Crystal	Symmetry	Case	Theory	Remark	Pairwise interaction energy ΔE_int (positive = repulsive) [eV]
Ag₇HgAl₄	No. 1	close pair	DFT (PBEsol)	doubtful: the reference from which the result counts may be unsound	0.127